Calculated properties

Bi4GeTe7 (space group P-3m1) by perturbation theory (r2SCAN) → high-frequency dielectric constant ε∞ used in the AMSET calculation 27.2
enargite-type Cu3PS4 by r2SCAN+rVV10 → ρ 4.29 g cm⁻³, E_compound − E_competing phases -70 meV atom⁻¹, crystal binding energy relative to isolated atoms 3.91 eV per atom
Y5MgIn3(10-10) (space group #193) by r²SCAN → work function 3.85 eV
Ag2HgO2 (space group P43212), (110) surface by r²SCAN → surface energy γ 0.53 J/m²
LuMoO4(130) (space group #15) by r²SCAN → surface energy γ 1.12 J/m²
delafossite CuAlO2 (space group #166) by HSE06 → magnetic moment per atom 0.00 μB/atom
CuAl(110) (space group #221) by r²SCAN → work function 4.44 eV
Sc2GeTe4 (space group #12), temperature: 300, bands: hse06, carriers: holes, doping: 19 by r2SCAN's bands fitted to HSE06's (with spin-orbit coupling) → HSE06 band gap of the underlying bands, including spin–orbit coupling 1.15 eV